First-principles data

TiVO4 [Pc] / DFT-PBE / density of states within about 0.4 eV of the Fermi energy 0.352 states/eV per atom / spin polarisation in the vicinity of the Fermi level 91.84 % / maximum atom-resolved spin moment 0.933 μ_B
AlCu [P4/mmm], neutral aluminum vacancy (V_Al), 32-atom cell / DFT-PBEsol / density of states within about 0.4 eV of the Fermi energy 0.280 states/eV per atom
GeSiO4 [Pc], (010) surface, 14.1 Å film / HSE06@PBE / EA 4.5 eV
CdBiO2Cl [P21/m], sheet, 1 layer / DFT (LDA) / energy of cleavage 0.8 J/m^2
VRuN [I-4m2], oxygen on the nitrogen site (O_N) (next to 2 Ru and 4 V), 1 in 10 / DFT-PBE / density of states within about 0.4 eV of the Fermi energy 0.815 states/eV per atom
Zn2SeTe [P3m1], (11-20) surface, 8.4 Å film / DFT-PBE / EA 3.7 eV
Ge2SnN4 [R3m] / DFT-PBEsol / effective mass of electrons 0.15 m_e
Ga3AlSb4 [P3m1], germanium on the antimony site (Ge_Sb) (site 1 of 4), 1 in 16 / DFT-PBE / substitution energy 0.5 eV
NbSSe [Pm] / vdW-DF-cx (remark: doubtful) / density of states within about 0.4 eV of the Fermi energy 0.650 states/eV per atom
PtSeTe [P3m1], neutral Te-on-Pt antisite, 27-atom cell, from the pure elements / DFT-PBEsol (remark: doubtful: it includes the strain energy of another functional's geometry) / E_form 1.4 eV
α-bismuth ferrite, neutral bismuth vacancy (V_Bi), 30-atom cell, from the pure elements / WC (remark: doubtful: it includes the strain energy of another functional's geometry) / E_form 4.3 eV
NbW2MoSe8 [Pmm2], neutral molybdenum-on-selenium antisite defect (Mo_Se) (next to 1 Nb and 2 W), 24-atom cell, from the pure elements / PET-MAD-S 1.6 (machine-learned potential) (remark: doubtful: it includes the strain energy of another functional's geometry) / E_form 4.1 eV